hexagonal La2O3 (space group P-3m1), interstitial H next to interstitial H, charge +2, at a 4-fold site of O, C1 but nearly Cs symmetry by DFT (r2SCAN) => bond length H-O (the 2nd shortest at the defect) 0.989 Å, distance H···O (to the nearest acceptor that one of the defect's two H faces) 1.676 Å, bond length H-O (the shortest at the defect) 0.988 Å, distance H···O (to the nearest acceptor that the other of the defect's two H faces) 1.691 Å, net spin moment 0 μB